BeCu (space group P2₁3, No. 198)
functional: r²SCAN
shear elastic modulus: 25 GPa
E: 70 GPa

GaI (space group Cmcm, No. 63)
functional: r2SCAN+rVV10
formation energy: -0.3 eV atom⁻¹